DFT results

Within DFT (PBEsol), beta-ruthenium tetraphosphide(001) surface in P-1, No. 2 (11.6 Å film) is found to have an electron affinity χ of 4.8 eV.
Within DFT (PBEsol), the (11-20) surface of Cr2NCl in P3m1 (7.8 Å film) (remark: doubtful) is found to have a mean nearest-neighbor separation of 1.913 Å, a height difference between the highest and lowest nuclei in the film of 8.341 Å and a smallest interatomic separation of 1.710 Å.
cadmium mercury telluride (CdHgTe₂) in P-4m2, No. 115 was studied in revTPSS, where its cell volume per atom equals 35 Å³ per atom.
A neutral Fe-on-Ni antisite in FeNiB2 in C2/m (24-atom cell) was studied in DFT (r2SCAN), where its DOS near EF (about ±0.4 eV) equals 0.441 states/eV per atom, its degree of spin polarisation around EF equals -14.57 %, its total magnetization of the cell equals 7.507 μ_B and its maximum spin magnetic moment on a single atom equals 1.396 μ_B.
GaAl2As3 in Imm2 was studied in PBE+D3, where its bulk modulus K equals 69 GPa.
Within DFT (PBEsol), cerium hafnium oxide (CeHfO₄) in P4/mmm, No. 123 is found to have a calculated bandgap of 1.9 eV.
Within DFT (PBE), intermetallic Mg₄PdZn(100) surface in C2/m, No. 12 (5.1 Å film) is found to have a vacuum work function of 3.5 eV.
Within revTPSS, Fe substituting for Ga (site 2 of 2) in InGa2Al2As5 in Imm2 (1 in 6) (remark: doubtful: it includes the strain energy of another functional's geometry) is found to have a ΔE_sub of 2.0 eV.
SnGeSe₂ in Pmc2₁, No. 26 was studied in DFT (LDA), where its cell volume per atom equals 24 Å³ per atom.
A neutral interstitial H atom (Hᵢ) in intermetallic Pt₃NiAl₄ in R3, No. 146 (32-atom cell) was studied in DFT (PBEsol), where its DOS near EF (about ±0.4 eV) equals 0.143 states/eV per atom.
Within PBE+D3(BJ), TiSnS3Se in P3m1 is found to have a cell length a of 3.555 Å and a cell parameter along the c axis of 11.63 Å.
A (11-20)-oriented surface of manganese zinc oxide (MnZnO₂) in P-6m2, No. 187 (5.3 Å film) was studied in WC (remark: not the ground state; doubtful: it includes the strain energy of another functional's geometry), where its γ_surf equals 1.1 J/m2.
Within DFT (PBEsol), a neutral In vacancy defect (Vac(In)) in indium gallium aluminum oxide (In₂GaAlO₆) in P-6m2, No. 187 (30-atom cell) is found to have a mean radial shift ⟨Δr⟩ of the defect's first neighbours (negative if inward) of 0.250 Å and a largest displacement of a host atom of 0.267 Å.
Hf₂NbZr₃C₃N₃ in P31m, No. 157 was studied in DFT (r2SCAN), where its DOS near EF (about ±0.4 eV) equals 0.287 states/eV per atom.
The (100) surface of HfSnO4 in Cmmm (6.7 Å film) was studied in DFT (LDA), where its electron affinity χ equals 6.1 eV.
Within DFT (LDA), CoNi4Al2Si3 in Amm2 (remark: doubtful: it includes the strain energy of another functional's geometry) is found to have a formation enthalpy of -0.6 eV atom⁻¹.